Calculated properties

Formula; Method; Remark; Result
amorphous In41Sn32Zn27 oxide; r2SCAN+rVV10; "a learned potential made the glass; this method failed its lab check; its conductivities tend to be low"; "κ_AF at 100 K 0.441 W/m·K; κ_AF at 150 K 0.580 W/m·K; κ_AF at 200 K 0.676 W/m·K; κ_AF at 250 K 0.743 W/m·K; κ_AF at 400 K 0.845 W/m·K; κ_AF at 500 K 0.875 W/m·K"
amorphous As2Se3; r2SCAN+rVV10; a learned potential made the glass; density 4.39 g/cc
melt-quenched amorphous Si₁₇.₉Y₁₀.₆Sc₈O₆₃.₆; a learned potential; -; "density 3.524 g/cc; number density n 75.301 atoms/nm³; mean cation co-ordination number 5.171"
melt-quenched amorphous GeTeSe (atomic ratio Ge:Te:Se = 14:78:8); r2SCAN+rVV10; "a learned potential made the glass; this method failed its lab check; its conductivities tend to be low"; κ_AF at 600 K 0.129 W/m·K
melt-quenched amorphous SiCN:H (27 at.% Si, 55 at.% C, 11 at.% N and 7 at.% H, density 2.098 g/cm³); r2SCAN+rVV10; a learned potential made the glass; "tensile modulus 139.030 GPa; average coordination number 3.313; average nearest-neighbor bond length 1.724 Å; formation energy per atom 0.238 eV/atom; pressure -1.257 GPa"
melt-quenched amorphous Si₂₁.₇Mg₁₄.₁Ge₂.₃O₆₂; r2SCAN+rVV10; a learned potential made the glass; "density 2.762 g/cc; tensile modulus 81.295 GPa; mean number of nearest neighbours around a cation 4.242; average nearest-neighbor bond length 1.794 Å; formation energy per atom -2.876 eV/atom"
melt-quenched amorphous Sn₂₃.₃Si₇.₈In₂.₇O₆₆.₂; r2SCAN+rVV10; a learned potential made the glass; density 5.48 g/cc
melt-quenched amorphous GeSiTe (atomic ratio Ge:Si:Te = 11:23:66); r2SCAN+rVV10; "a learned potential made the glass; this method failed its lab check; its conductivities tend to be low"; "k_AF (T = 300 K) 0.116 W/m·K; thermal diffusivity D at room temperature 0.105 mm²/s"